Simulation summary

Formula	Space group	Case	Theory	Remark	Result	experimental value
palladium ditelluride (0001) [P-3m1] grown on magnesium iodide (0001) [P-3m1]	-	-	r2SCAN+rVV10	-	minimum interfacial distance 4.07 Å; interface dipole potential 0.387 eV	-
magnesium fluoride (100) [P42/mnm] grown on lead sulfide (100) [Fm-3m]	-	-	r2SCAN+rVV10	-	ideal work of separation 0.261 J m-2; minimum interfacial distance 3.06 Å; interface dipole potential 0.0845 eV	-
sodium chloride (110) [Fm-3m] on germanium selenide (001) [Pnma], fit 2	-	-	r2SCAN+rVV10 with HSE06 band edges	-	valence band offset (film relative to the substrate) -3.02 eV; conduction band offset (film relative to the substrate) 2.34 eV	-
P63/mmc Os(0001) on P-3m1 Mg3Sb2(10-11), fit 2	-	-	r2SCAN+rVV10 with HSE06 band edges	this method failed a lab check: a barrier's change between two metals on one substrate	n-SBH -0.174 eV; p-SBH 0.691 eV	-
aluminum nitride (10-10) [P63mc] on copper zinc silicon sulfide (110) [Pmn21]	-	-	r2SCAN+rVV10 with HSE06 band edges	-	valence band offset (film relative to the substrate) -1.82 eV; conduction band offset (film relative to the substrate) 1.13 eV	-
molybdenum(110) [Im-3m] grown on CuAl(11-2) [C2/m]	-	-	r2SCAN+rVV10	-	ideal work of separation 3.92 J m-2; minimum interfacial distance 2.46 Å; ΔΦ (film relative to the substrate) 0.448 eV	-
hexagonal barium orthotitanate	P6222	-	r²SCAN	-	D_calc 4.64 g/cc; E_hull (compound itself excluded from the hull) 106 meV per atom; crystal binding energy relative to isolated atoms 6.05 eV/atom	Ba2TiO4 (P21/c): density 5.3 g/cm³ (pycnometric)
Ge0.96875Si0.03125/Ge0.125Si0.875 (substrate: Si0.375Ge0.625(001))	-	-	HSE06 + spin-orbit coupling	-	conduction band offset (second layer relative to the first layer) -0.607 eV; valence band offset (first layer relative to the second layer) 0.628 eV; calculated band gap of the first layer 0.729 eV; calculated band gap of the second layer 0.750 eV	-
Pbam Bi2Al4O9(010) on I-42d CuGaSe2(110)	-	-	r2SCAN+rVV10	-	ideal work of separation 0.378 J m-2; minimum interfacial distance 1.93 Å; interface dipole potential -2.05 eV	-
NdPt2(110) [Fd-3m]/zinc sulfide (110) [F-43m] Schottky contact	-	-	r2SCAN+rVV10 with HSE06 band edges	this method failed a lab check: a barrier's change between two metals on one substrate; 4f levels left out	n-SBH 1.40 eV; p-SBH 2.00 eV	-
gallium phosphide (110)/gadolinium monosilicide interface	-	-	r²SCAN	-	interfacial energy per unit area (γ_int) -0.541 J m-2	-
CdTe/Hg0.625Cd0.375Te on CdTe(110)	-	-	HSE06 + spin-orbit coupling	-	conduction band offset (second layer relative to the first layer) -0.747 eV; valence band offset (first layer relative to the second layer) -0.309 eV; calculated band gap of the first layer 1.27 eV; calculated band gap of the second layer 0.210 eV	-
Fm-3m ScN(100) on P42/nmc ZrO2(001)	-	-	r2SCAN+rVV10	-	ideal work of separation 1.85 J m-2; minimum interfacial distance 2.05 Å; interface dipole potential -1.55 eV	-
tetragonal indium antimonate	I41md	-	HSE06	or more	HSE06 minimum direct CB1–CB2 splitting near the CBM 3 eV	-
magnesium fluoride (101) [P42/mnm] on tin selenide (100) [Pnma], fit 2	-	-	r2SCAN+rVV10 with HSE06 band edges	-	valence band offset (film relative to the substrate) -6.25 eV; conduction band offset (film relative to the substrate) 2.39 eV	-
monolayer InSe on TiN(100)	-	-	r2SCAN+rVV10	-	W_ad (unrelaxed) 0.553 J m-2; interlayer distance 3.03 Å; work function Φ of the contact 2.86 eV; VL shift on addition of the two-dimensional layer 1.17 eV	-
dirhodium phosphide (100) [Fm-3m]/sodium chloride (100) [Fm-3m] Schottky contact	-	-	r2SCAN+rVV10 with HSE06 band edges	this method failed a lab check: a barrier's change between two metals on one substrate	n-SBH 1.61 eV; p-SBH 5.07 eV	-
calcium telluride (100) [Fm-3m] on CaMg2As2(0001) [P-3m1]	-	-	r2SCAN+rVV10 with HSE06 band edges	-	valence band offset (film relative to the substrate) -0.631 eV; conduction band offset (film relative to the substrate) -0.449 eV	-
Ba4N2Br	R-3m	-	r2SCAN+rVV10	-	bulk elastic modulus 28 GPa	-
TmNi2RuBe2	Cmmm	(010) surface, no spin	LDA	-	specific surface energy 2.49 J m-2	-
orthorhombic Mo5B6	Cmmm	-	r²SCAN	-	ΔE_f -0.46 eV/atom	-
FeCo(110) [Pm-3m] grown on strontium fluoride (111) [Fm-3m], fit 2	-	-	r2SCAN+rVV10	-	minimum interfacial distance 2.13 Å; interface dipole potential 1.50 eV	-
I4/mmm La2BiO2(101) on P-4m2 Ga2AsP(001) [zincblende (100)]	-	-	r2SCAN+rVV10	-	minimum interfacial distance 1.88 Å; interface dipole potential -2.65 eV	-
F-43m InP(100) on P3121 Te(10-10)	-	-	r2SCAN+rVV10 with HSE06 band edges	-	valence band offset (film relative to the substrate) -1.30 eV; conduction band offset (film relative to the substrate) -0.325 eV	-
ruthenium dioxide (110) [P42/mnm] grown on copper monotelluride (001) [Pmmn], fit 2	-	-	r2SCAN+rVV10	-	ideal work of separation 0.468 J m-2; minimum interfacial distance 2.49 Å; ΔΦ (film relative to the substrate) 0.793 eV	-
Ga0.875In0.125Sb/AlSb0.5As0.5 (substrate: GaSb(001))	-	-	HSE06 + spin-orbit coupling	-	conduction band offset (second layer relative to the first layer) 0.207 eV; valence band offset (first layer relative to the second layer) 0.660 eV; calculated band gap of the second layer 1.32 eV	-
SiGe(100)/lithium interface	-	-	r2SCAN with HSE06 band edges	-	n-SBH 0.189 eV; p-SBH 0.845 eV	-
hexagonal Ta3Re3Co2B	P-62m	-	r²SCAN	-	volume 13.7 Å³ per atom	-
lead(111) contact to ML molybdenum disulfide	-	-	r2SCAN+rVV10 with HSE06 band edges	this method failed a lab check: a barrier's change between two contacts, against spectra	n-SBH 0.297 eV; p-SBH 1.78 eV	-
rhodium(100) [Fm-3m]/gallium oxide (100) [C2/m] Schottky contact	-	-	r2SCAN+rVV10 with HSE06 band edges	this method failed a lab check: a barrier's change between two metals on one substrate	n-SBH 0.641 eV; p-SBH 3.53 eV	-
magnesium chloride (0001) [P-3m1] on SrGd2O4(100) [Pnma]	-	-	r2SCAN+rVV10 with HSE06 band edges	4f levels left out	valence band offset (film relative to the substrate) -4.03 eV; conduction band offset (film relative to the substrate) -2.12 eV	-
hafnium(10-11) [P63/mmc]/tin dioxide (101) [P42/mnm] Schottky contact	-	-	r2SCAN+rVV10 with HSE06 band edges	this method failed a lab check: a barrier's change between two metals on one substrate	n-SBH -0.497 eV; p-SBH 3.35 eV	-